We ran r2SCAN+D3(BJ) on Li2TlNO4 (I-42m) and found that its formation energy is -0.95 eV/atom. When GdCuOSe (P4/nmm) (uniaxially strained by +0.75% along [100]) is calculated with GGA-PBEsol (remark: without LO-TO splitting), the highest zone-center phonon is 494 cm-1.